Ti2Fe3Sb2 (space group R3m)
functional: DFT-PBEsol
bulk modulus B: 186 GPa

Hg₇Se₃Te₄ (space group Cm), silver replacing mercury (Ag_Hg) (site 6 of 7), 1/21 substitution
functional: PET-MAD-S 1.6+D3(BJ) (machine-learned potential)
energy of substitution: 0.6 eV

In₄Al₄P₃As₅ (space group Cm), neutral arsenic-on-aluminum antisite defect (As_Al) (next to 1 As and 3 P), vs. pure elements, 32 atoms/cell
functional: DFT-PBEsol
E_f: 2.3 eV

NiAuZn₃ (space group P2₁/m)
functional: PET-OMat-S (machine-learned potential)
wavenumber of the lowest-lying optical phonon at the Brillouin zone centre (negative if imaginary): 53.39 cm⁻¹

YAlC (space group Cmcm), (110) surface, 9.7 Å film
functional: HISS
remark: doubtful: it includes the strain energy of another functional's geometry
specific surface energy: 2.3 J/m2

Ba₃Sr₃ZrO₈ (space group C2/m)
functional: SOGGA11
G_VRH: 38.82 GPa
E_VRH: 97.66 GPa
energy of mixing ΔE_mix (reference states: Sr₆ZrO₈ and Ba₆ZrO₈, both in space group Fm3̄m): 14.54 meV atom⁻¹
ν_H: 0.258
longitudinal wave velocity of the polycrystalline aggregate: 4.854 km/s
S-wave velocity of the polycrystalline material: 2.773 km/s

ScTiIr(101̄0) (space group P6̄2m), 9.4 Å thick layer
functional: r2SCAN+SOC
work function φ: 3.4 eV

Ti₂TaNbC₄ (space group Pmm2), nitrogen replacing carbon (N_C) (site 4 of 4), 1/16 substitution
functional: DFT-r2SCAN
D(E) averaged from about 0.4 eV below to about 0.4 eV above E_F: 0.283 states/eV per atom

Ta6RhNi (space group Pm-3)
functional: PET-OMat-S (machine-learned potential)
cell volume per atom: 17 Å³/atom

Y₂Fe₃Al(101̄0) (space group P6₃/mmc), 13.4 Å thick layer
functional: DFT-PBEsol
net magnetization: 0.8 μ_B/atom

LaAu₃Al₃(100) (space group Pmmn), 8.8 Å thick layer
functional: HSE12
computed E_g: 0.0 eV

Ti₄CdCu (space group Cmmm)
functional: optB88-vdW
remark: doubtful: it includes the strain energy of another functional's geometry
energy of mixing ΔE_mix (reference states: Ti₂Cu and Ti₂Cd, both in space group I4/mmm): 52.34 meV atom⁻¹

Zr₅NiPt₂ (space group P4̄m2)
functional: DFT-r2SCAN
cell volume per atom: 19 Å³/atom

CsAcS₂ (space group R3̄m), arsenic replacing sulfur (As_S), 1/14 substitution
functional: DFT (LDA)
total magnetic moment per cell: 0.999 μB
largest atomic spin magnetic moment: 0.302 μB

La₂Au₃Zn₄Ga (space group P4̄m2)
functional: DFT-r2SCAN
cell length a: 4.340 Å
unit-cell edge length c: 10.85 Å

orthorhombic antimony selenide, phosphorus replacing selenium (P_Se) (3-fold site), 1/24 substitution
functional: PET-MAD-S 1.6+D3(BJ) (machine-learned potential)
energy of substitution: 1.1 eV

AlBN2 (space group R3m), (11-20) surface, 7.1 Å film
functional: DFT-HSE06
specific surface energy: 1.4 J/m2

LaNbPO (space group P4/nmm)
functional: DFT-PBEsol
cell volume per atom: 18 Å³/atom

Ti₁₂CuNi₃ (space group I4/mmm)
functional: DFT-r2SCAN
cell volume per atom: 15 Å³/atom

Zr₃MoZn₂ (space group Cmmm)
functional: DFT-r2SCAN
bulk modulus B: 121 GPa

Hf₄Ni₃Au (space group Pm)
functional: r2SCAN+rVV10
D(E) averaged from about 0.4 eV below to about 0.4 eV above E_F: 0.634 states/eV per atom

In3Al2N4As (space group R3m), (11-20) surface, 3.5 Å film
functional: DFT-r2SCAN
E_vac − E_VBM: 5.7 eV

La₅ScAs₂S (space group Cm)
functional: SevenNet-l3i5 (machine-learned potential)
remark: doubtful: it relaxed to a cell whose proportions differ from the given one's by over 8%
G_VRH: 17.08 GPa
E_VRH: 45.42 GPa
maximum zone-centre vibrational frequency of the computational cell: 278.4 cm⁻¹
energy of mixing ΔE_mix (reference states: Sc₆As₂S and La₆As₂S, both in space group C2/m): 28.29 meV atom⁻¹
ν_H: 0.330
longitudinal wave velocity of the polycrystalline aggregate: 3.404 km/s

La₃YGa₄ (space group P4/mmm), neutral missing lanthanum atom (V_La) (14-fold site), vs. pure elements, 32 atoms/cell
functional: r2SCAN+SOC
remark: doubtful: it includes the strain energy of another functional's geometry
E_f: 2.5 eV